{"formula": "ZrPd2Cu", "sg": "I4/mmm, #139", "xc": "PET-MAD-S 1.6 (machine-learned potential)", "G_VRH [GPa]": 56.91, "Young's modulus (Voigt–Reuss–Hill average) [GPa]": 151.5, "C11 [GPa]": 192.4, "C12 [GPa]": 144.9, "C13 [GPa]": 110.5, "C33 [GPa]": 228.7}
{"formula": "Sc2NiIn", "sg": "P4/mmm", "case": "(110) surface, 6.7 Å film", "xc": "DFT-r2SCAN", "work function Φ [eV]": 3.85}
{"formula": "Sc6PTe3Se2", "sg": "C2/m, #12", "case": "neutral V(Te) center (site 1 of 2), relative to the pure elements, supercell of 36 atoms", "xc": "r2SCAN+SOC", "remark": "doubtful: it includes the strain energy of another functional's geometry", "formation enthalpy [eV]": 3.68}
{"formula": "HfTi5Ga6", "sg": "Immm, #71", "case": "neutral Ti(Ga) center (next to 4 Ga, 1 Hf and 7 Ti), relative to the pure elements, supercell of 36 atoms", "xc": "DFT-PBEsol", "formation enthalpy [eV]": 1.05}